{"compound": "hafnium orthosilicate (HfSiO4)", "space_group": "No. 141", "system": "W interstitial", "method": "HSE06 hybrid DFT", "remark": "a lower state may be missing; spin-orbit coupling matters here, and is left out; less sure for a partly filled d or f shell; the host's gap may be too narrow; this method missed its lab check", "transition level above valence band (+5/+3) [eV]": 2.64, "transition level below conduction band (+5/+3) [eV]": 4.58, "transition level above valence band (+3/+2) [eV]": 3.22, "transition level below conduction band (+3/+2) [eV]": 4.00, "transition level above valence band (+2/+1) [eV]": 4.39, "transition level below conduction band (+2/+1) [eV]": 2.83}